First-principles data

At the r²SCAN+rVV10 level, a (110) slab of intermetallic Mn$_{4}$Co$_{3}$Ni [P4/mmm] (6.0 Å slab) shows a density of states within about 0.2 eV of the Fermi energy of 0.484 states/eV per atom, a DOS spin polarization near E$_{F}$ of -9.26 % and a max. atomic spin moment m$_{s}$ of 3.848 Bohr magnetons.
According to r²SCAN+D3(BJ)-ATM, a $\mathrm{Au_{Pd}}$ center in intermetallic Ta$_{3}$Pd [Pm$\bar{3}$n] (1 in every 8 substituted) has a density of states within about 0.4 eV of the Fermi energy of 0.973 states/eV per atom.
According to HSEsol, a (001) slab of intermetallic WRh$_{3}$ [Pmmn] (14.2 Å slab) has a density of states within about 0.2 eV of the Fermi energy of 0.706 states/eV per atom.
According to HSE06, the (110) surface of RhO2 [Pa-3] (10.2 Å film) has a WF of 6.04 eV.
At the PET-OMat-S (machine-learned potential) level, intermetallic LaY$_{2}$Li$_{2}$Ag [I4mm] shows a ΔE$_{f}$ of -0.03 eV atom⁻¹.
At the PBEsol level, a (110) slab of intermetallic WMo$_{2}$Cr [P4mm] (8.7 Å slab) shows a WF of 4.75 eV.
According to r2SCAN, a (100) slab of intermetallic FeRhCo$_{2}$ [I$\bar{4}$m2] (3.6 Å slab) has a ⟨d$_{NN}$⟩ of 2.495 Å, a film thickness measured between the outermost atomic centers of 1.943 Å and a min. internuclear distance of 2.489 Å.
According to Stillinger-Weber (force field), Cd$_{2}$ZnS$_{2}$Se [Cmc2$_{1}$] has an atomic volume of 24.1 Å^3/atom.
According to HSE06, Pt5Pd2Zn [Pbam] has a density of states within about 0.4 eV of the Fermi energy of 0.767 states/eV per atom.
According to r²SCAN+D3(BJ), a (11$\bar{2}$0) slab of intermetallic CaPdCuZn [R3m] (6.4 Å slab) has a WF of 3.89 eV.
At the r²SCAN+D3(BJ)-ATM+SOC level, a $\mathrm{Se_{P}}$ center in palladium phosphide (PdP$_{3}$) [Im$\bar{3}$] (1 in every 24 substituted) (remark: doubtful: it includes the strain energy of another functional's geometry) shows a substitution energy E$_{sub}$ of 0.84 eV.
According to WC, CaH$_{2}$F$_{4}$ [Fddd] has a calculated largest gap near E$_{F}$ of 7.845 eV and a calculated electronic gap between occupied and empty levels of 7.845 eV.
According to HISS, the (100) surface of Ti3GaC [P4/mbm] (11.6 Å film) (remark: doubtful: it includes the strain energy of another functional's geometry) has a surface energy per unit area of 2.46 J m-2.
According to PBEsol, a neutral Ca-on-Bi antisite in BaCaBiBr [R-3m] (32-atom cell) has a calculated electronic gap between occupied and empty levels of 0.143 eV.
According to PBEsol, a (110) film of CeAl (about 9 Å thick, with La for the outermost Ce) has a ⟨d$_{NN}$⟩ of 2.836 Å, a distance between the outermost atomic planes of 7.460 Å and a distance from a substituted site to the nearest host atom in the film of 3.037 Å.
At the mTASK level, NbMo4SSe9 [Cm] shows a density of states within about 0.4 eV of the Fermi energy of 0.308 states/eV per atom.